DFT results

| compound | space group | case | functional | remark | surface energy [J/m²] | experiment |
|---|---|---|---|---|---|---|
| rhombohedral InAlSb2 (11-20) surface | R3m | 8.9 Å film | SevenNet-0 (machine-learned potential) | - | 0.4 | - |
| rhombohedral Sr2NI (11-20) surface | R-3m | 4.0 Å film | PBEsol+D3(BJ) | - | 0.7 | - |
| Mn2GaAl | Pmmm | (110) surface, 8.7 Å film | GGA-PBE | - | 1.5 | - |
| tetragonal Cs2PdI6 (100) surface | I4/mmm | 17.7 Å film | CHGNet 0.3.0+D3(BJ) (machine-learned potential) | - | 0.2 | - |
| Ge2SeTe | Cm | (010) surface, 8.1 Å film | GGA-PBEsol | - | 0.3 | - |
| BiSbSe3 | Cc | (010) surface, 14.9 Å film | PET-OMat-S+D3(BJ) (machine-learned potential) | - | 0.3 | - |
| WCrSi4 | Cmmm | (100) surface, 9.0 Å film | PET-OMat-S (machine-learned potential) | - | 1.9 | - |
| tetrataenite (NiFe) | - | (110) face, 10.5 Å film | GGA-PBEsol | - | 2.8 | - |
| zincblende GaAs (110) surface | F-43m | 12.2 Å film | DFT-LDA | doubtful: it includes the strain energy of another functional's geometry | 0.8 | surface energy 0.73 J/m² (single crystal, (110) face, indentation bend fracture) |
| HfZrSi4 | Pmma | (100) surface, 3.7 Å film | GGA-PBE | - | 1.6 | - |
| rock-salt ZrC | Fm-3m | (001) surface, 14.1 Å film | PET-OMAD-S (machine-learned potential) | - | 1.8 | ZrC (Fm-3m): mean surface energy 0.9 J/m² |
| orthorhombic TiGeSi (010) surface | Fdd2 | 4.3 Å film | PET-MAD-S 1.6 (machine-learned potential) | - | 1.7 | - |